Computed values

Formula & Symmetry & Method & DOS within ~0.2 eV of EF [states/eV per atom] \\
\hline
Ni₈Re & I4/mmm, #139 & HSEsol & 0.557 \\
Ge₄SnC₃ & P3m1, #156 & LDA & 0.188 \\